compound  symmetry  system  theory  volume [Å³/atom]
Cu3Al2Ge  R-3m  -  r2SCAN+SOC  14
diindium selenide (In2Se)  P-3m1  -1% biaxial strain in the (11-20) plane  DFT-HSE06  28
TlAuI3Br  Cc  -  rVV10  38
AgGaGeSe4  I-4  +1.2% uniaxial strain along [100]  DFT-r2SCAN  26
TaNaN2  R-3m  at 2.5 GPa  DFT-r2SCAN  12
aluminium monoxycarbide (Al2CO)  P-4m2  -  DFT-r2SCAN  11
GaCuRhCa2  Imm2  -  DFT-HSE06  21
YBi3S4Se2  Pm  -  HSE06+D3(BJ)  26